{"formula": "GeSbTeSe glass (atomic ratio Ge:Sb:Te:Se = 12:19:28:41)", "xc": "r2SCAN+rVV10", "remark": "a learned potential made the glass", "mean Born charge (Ge) [e]": 2.50, "mean Born charge (Sb) [e]": 3.00, "mean Born charge (Se) [e]": -1.72, "mean Born charge (Te) [e]": -0.52}
{"formula": "SiC:H glass (31 at.% Si, 43 at.% C and 26 at.% H, mass density 1.889 g cm⁻³)", "xc": "r2SCAN+rVV10", "remark": "a learned potential made the glass; this method failed its lab check; its conductivities tend to be low", "Allen-Feldman thermal conductivity (600 K) [W/(m K)]": 0.856}
{"formula": "Ti–Te–O glass (14 at.% Ti, 19.3 at.% Te and 66.7 at.% O)", "xc": "r2SCAN+rVV10", "remark": "a learned potential made the glass", "density [g/cm³]": 4.902, "Young's modulus [GPa]": 60.526, "mean coordination of the cations": 4.530, "mean bond length [Å]": 1.941, "formation energy [eV/atom]": -2.014}
{"formula": "As2Se3 glass", "xc": "r2SCAN+rVV10", "remark": "a learned potential made the glass", "density [g/cm³]": 4.395, "Young's modulus [GPa]": 15.137, "mean coordination": 2.400, "mean bond length [Å]": 2.427, "formation energy [eV/atom]": -0.033}
{"formula": "Si:H glass (74 at.% Si and 26 at.% H, mass density 2.272 g cm⁻³)", "xc": "r2SCAN+rVV10", "remark": "a learned potential made the glass", "harmonic heat capacity (100 K) [J/(g K)]": 0.308, "harmonic heat capacity (150 K) [J/(g K)]": 0.477, "harmonic heat capacity (200 K) [J/(g K)]": 0.619, "harmonic heat capacity (250 K) [J/(g K)]": 0.727, "harmonic heat capacity (300 K) [J/(g K)]": 0.806, "harmonic heat capacity (400 K) [J/(g K)]": 0.908}
{"formula": "Si–Ca–O–N glass (27.2 at.% Si, 16 at.% Ca, 29.5 at.% O and 27.3 at.% N)", "xc": "r2SCAN+rVV10", "remark": "a learned potential made the glass", "harmonic heat capacity (500 K) [J/(g K)]": 0.904, "harmonic heat capacity (600 K) [J/(g K)]": 0.954}
{"formula": "amorphous Hf84Mg16 oxynitride with 21% N", "xc": "r2SCAN+rVV10", "remark": "a learned potential made the glass; this method failed its lab check; its conductivities tend to be low", "Allen-Feldman thermal conductivity (600 K) [W/(m K)]": 0.949}
{"formula": "GeSbSeS glass (atomic ratio Ge:Sb:Se:S = 24:19:44:13)", "xc": "r2SCAN+rVV10", "remark": "a learned potential made the glass", "electronic dielectric constant": 9.31, "static dielectric constant": 17.4}